DFT results

Calculations on an In atom (bonded to 5 O; 2.33 Å from the defect) at an O vacancy (charge +2; the missing O was bonded to 2 In, 1 Ga and 1 Zn; nearest metals In at 2.3 Å, In at 2.3 Å, Zn at 2.5 Å, Ga at 2.9 Å and Ga at 3.2 Å) in amorphous InGaZnO4 with r2SCAN (remark: such values missed their lab check, which had only other elements; a learned potential made the glass) yield a QCC C_Q for In-115 of 92 MHz and an electric-field-gradient (EFG) asymmetry η of 0.83.